Within r²SCAN, monoclinic Y4ThN5 [C2/m] is found to have a B_0 of 170 GPa. orthorhombic ScMg2Al [Pmmm] was studied in r2SCAN, at 300 K with vibrations, where its equilibrium volume at 300 K (r2SCAN + phonons) equals 20.85 Å³ per atom. B1 indium(III) nitride was studied in r²SCAN, where its crystal density equals 8.48 g/cm³, its formation energy with respect to competing phases equals 169 meV atom⁻¹ and its cohesive energy (E_coh) equals 3.52 eV per atom. Measurements on InN (P63mc) find a density of 6.88 g/cm³ and a cohesive energy of 3.86 eV per atom (heats of formation). Within r²SCAN, V3N2 [R-3c] is found to have a crystal density of 6.18 g/cm³, a formation energy with respect to competing phases of 46 meV atom⁻¹, a cohesive energy (E_coh) of 5.86 eV per atom and a density of states at the Fermi energy of 0.70 per eV per atom. The (100) surface of Y4PdCd [F-43m] was studied in r²SCAN, where its surface energy per unit area equals 1.2 J/m^2. orthorhombic gallium ferrite was studied in r2SCAN+U, with HSE06's ε∞, where its static dielectric constant κ equals 17. Within phonons alone in r2SCAN, at 300 K, Y2Ni3In5 [Cmc21] is found to have an electron mean free path λ at 300 K (r2SCAN) of 5.1 nm. Within G₀W₀@r2SCAN, Hf2(PO4)2(SO4) [Pc] is found to have a computed E_g^dir (G0W0, no excitonic effects) of 8.56 eV. Within r²SCAN, cubic VFe [Fd-3m] is found to have a maximum local magnetic moment of 2.37 Bohr magnetons, a net magnetization of 0.47 T and a magnitude of the spin polarisation of the Fermi-level density of states of 70 %. In the lab, VFe (CuZn type, Pm-3m) shows a saturation moment per atom of 0.49 μB (0 K, ordered state). In the lab, VFe (Pm-3m) shows an ordered moment of 0.91 μB (for Fe, ordered alloy, average Fe moment). Within Boltzmann equation in r2SCAN, 10H-SiC [P3m1] is found to have an off-diagonal share of the lattice thermal conductivity at 300 K from r2SCAN Boltzmann transport of 0.66 %, a lattice thermal conductivity anisotropy ratio κ_max/κ_min at 300 K (BTE, r2SCAN) of 1.46, a lowest directional κ_L at 300 K (r2SCAN, phonon BTE) of 264.60 W/mK, a mean fractional phonon linewidth ⟨Γ/ω⟩ at T = 300 K from r²SCAN of 0.1 % and a mean phonon thermal conductivity at 300 K calculated with the r2SCAN functional of 345.53 W/mK. When SiC (6H, P63mc) is measured, the thermal conductivity is 4.9 W/(cm K) (298 K). Within r²SCAN, tetragonal Na2ZnGeSe4 [I-4] is found to have a crystal density of 3.94 g/cm³, a formation energy with respect to competing phases of 15 meV atom⁻¹ and a cohesive energy (E_coh) of 3.08 eV per atom. Within r²SCAN, monoclinic Ba2Ti6O13 [C2/m] is found to have a crystal density of 4.79 g/cm³, a formation energy with respect to competing phases of -9 meV atom⁻¹ and a cohesive energy (E_coh) of 6.65 eV per atom. Within HSE06, CaAgPO4 [Cmcm] is found to have a κ_L along the highest-κ_L direction (BTE, HSE06, 300 K) of 3.03 W/mK. monoclinic Fe3NiAs4 [Pm] (compare: elements) was studied in RPBE, where its V_RPBE equals 14.13 Å³ per atom, its RPBE enthalpy of formation ΔH_f at 0 K equals -0.138 eV per atom and its RPBE max. site moment equals 1.45 Bohr magnetons. Within r²SCAN, monoclinic SrCa5O6 [C2/m] is found to have a r2SCAN phonon thermal conductivity in the a direction at 300 K from Boltzmann transport theory of 9.19 W/mK, a BTE-calculated b-direction phonon thermal conductivity κ_ph at 300 K in r2SCAN of 8.27 W/mK, a c-axis lattice thermal conductivity at 300 K from the Boltzmann transport equation with r2SCAN of 9.47 W/mK, a κ-weighted median phonon MFP (r2SCAN, BTE, 300 K) of 47.7 nm, an isotope-pure κ_ph at T = 300 K, averaged over directions (BTE, r2SCAN) of 9.01 W/mK and a 4ph scattering rate Γ_4ph normalised by the total rate for heat-carrying modes at 300 K (BTE with r2SCAN force constants) of 6.9 %. Within r²SCAN, NiRu3 [P63/mmc] is found to have a magnetic moment of 0.0 Bohr magnetons per atom. the hexagonal Sm(OH)3(21-30) surface [P63/m] was studied in r2SCAN+rVV10, where its surface energy per unit area equals 0.6 J/m^2. C14 Laves phase TmRu2 was studied in r2SCAN with the coupling to phonons, where its γ (r2SCAN) equals 13.79 mJ/(mol K²). Within r²SCAN, cubic boron arsenide is found to have a static dielectric constant κ of 9. Within r2SCANh, monoclinic Ca2MoO5 [C2] is found to have a static dielectric constant κ of 9. Within r²SCAN, the rhombohedral Fe3Al13(21-31) surface [R3c] (NSP calculation) is found to have a surface energy per unit area of 1.5 J/m^2. The (103) surface of BaMgTe2 [Pnma] was studied in r2SCAN+rVV10, where its surface energy per unit area equals 0.5 J/m^2. Within r²SCAN, the (100) surface of Sr5Ta2O10 [Cmc21] is found to have a surface energy per unit area of 0.8 J/m^2. Within r2SCAN, with HSE06's ε∞, monoclinic InCrCl6 [C2] is found to have a max. k_t² of 0.2 %, a g_33,max of 42.3 mV m/N, a maximum piezoelectric energy-harvesting FOM (e31,f)²/(ε_0ε_r) of 0.2 GPa and a max. thickness-shear k² of 0.7 %. Within HSE06, monoclinic Ag2CdSnSeS3 [Pc] (temperature: 300) is found to have a lattice part of the thermal conductivity parallel to c at 300 K (Boltzmann transport theory, HSE06 hybrid DFT) of 1.03 W/mK. Within r²SCAN, monoclinic Ga2Si2O7 [C2/c] (temperature: 300) is found to have an isotope-pure κ_ph at T = 300 K, averaged over directions (BTE, r2SCAN) of 12.54 W/mK, a 4ph scattering rate Γ_4ph normalised by the total rate for heat-carrying modes at 300 K (BTE with r2SCAN force constants) of 9.8 % and a κ-weighted median phonon MFP (r2SCAN, BTE, 300 K) of 114.0 nm. Within perturbation theory (r2SCAN), orthorhombic ordered SnSe0.5S0.5 [Pmn21] (temperature: 600, bands: hse06, carriers: holes, doping: 19) is found to have an electronic contribution to the dielectric constant as entered in AMSET of 13.8. LiTiF5 [C2/c] was studied in r2SCAN+U, where its V/N equals 13 Å³ per atom. monoclinic La2AlTe [C2/m] was studied in r²SCAN, where its V/N equals 33 Å³ per atom. Within r2SCAN+U with the gap of HSE06, with independent particles, cubic NdCu3Ga4O12 [Im-3] is found to have an Im(ñ) of the film at 248 nm of 0.93 and a real part of the film's complex refractive index at 248 nm of 1.79. rhombohedral aluminum monoselenide (AlSe) [R3m] was studied in an optimally tuned hybrid (PBE-based, with a spin-orbit correction), where its computed difference between the minimum direct gap and the fundamental gap with the optimally tuned hybrid functional equals 1.07 eV. monoclinic CaMg2Al2N4 [Cm] (temperature: 300, grain: 20) was studied in Boltzmann equation in PET-MAD, on a structure that the potential relaxed and DFT didn't, where its average lattice thermal conductivity at 300 K from the Boltzmann transport equation with a machine-learned potential equals 11.56 W/mK, its lattice thermal conductivity (LTC) along the highest-LTC direction, MLFF-based BTE, 300 K equals 16.50 W/mK, its smallest principal value of the MLIP-based BTE lattice thermal conductivity tensor at 300 K equals 8.28 W/mK, its highest-to-lowest directional ratio of lattice thermal conductivity κ_l at 300 K obtained by solving the BTE with a machine learning potential (MLP) equals 1.99, its average lattice thermal conductivity without isotope scattering at 300 K from the Boltzmann transport equation with a machine-learned interatomic potential equals 11.79 W/mK and its average phonon broadening relative to mode frequency at 300 K from the BTE with a machine-learning force field equals 1.13 %.